Calculated properties

| Compound | Symmetry | Method | Result | lab value |
|---|---|---|---|---|
| rock-salt YN | - | GGA-PBE | formation enthalpy -1.73 eV/atom | formation enthalpy -299.2 kJ/mol, or -1.551 eV/atom (cubic, 298 K) |
| orthorhombic PbSiGe₂ | Pmm2 | rev-vdW-DF2 | cell volume per atom 27.2 Å³ per atom | - |